Calculated properties

formula; symmetry; case; functional; result
Fe14MnSi; Cmmm; +1.5% strain applied along the [100] axis; PBEsol; average volume per atom 10.8 Å³ per atom
CoIrMnSn; F-43m; -; r2SCAN; "average DOS within approximately ±0.2 eV of the Fermi level 0.300 states/eV per atom; mean Fermi speed 6.192 10⁵ m/s; spin polarization near the Fermi level 50.08 %; G_VRH 72.36 GPa; E_VRH 191.9 GPa; elastic stiffness coefficient c11 235.6 GPa"
ErGa2LaNi4; P-6m2; -; PET-OMat-S (machine-learned potential); wavenumber of the lowest-lying optical phonon at the Brillouin zone centre (negative if imaginary) 63.57 cm^-1
Al2MnTa; P4/mmm; using the VMnAl2 cell parameters; PBEsol+SOC; theoretical band gap 0.00 eV